First-principles data

compound & case & functional & remark & result \\
\hline
interstitial B in the coincidence interface between Ta-terminated WC-type TaN(0001) and Si-terminated NiSi2(111) & solute coverage 1 atom per 0.88 nm², 7:12 coincidence cell, 10.9° rotation, TaN strained -1% and -1% & r2SCAN & not checked against measurements; an idealized interface, with no sites tried inside the TaN & most negative segregation energy from an interstitial site in bulk NiSi2 (negative if segregation is favoured) -3.44 eV \\
interstitial N at the coincidence interface of Si-terminated NiSi2(111) with O-terminated α-quartz SiO2(0001) & most stable interstitial site, one solute atom per 0.88 nm², matched at 7:4 surface cells, rotated by 19.1°, SiO2 strained by 2.4% and 2.4% & r2SCAN & not checked against measurements; an idealized interface, with no sites tried inside the SiO2; the partner has distorted & E_segr vs interstitial solute in bulk NiSi2 (<0 = bound) -2.70 eV \\
interstitial F at the Si-terminated NiSi2(111)/N-terminated TiN(111) coincidence interface & solute coverage 1 atom per 0.88 nm², 7:12 coincidence cell, 10.9° rotation, TiN strained -2.8% and -2.8% & RPBE & not checked against measurements; an idealized interface, with no sites tried inside the TiN & most negative segregation energy from an interstitial site in bulk NiSi2 (negative if segregation is favoured) -2.13 eV \\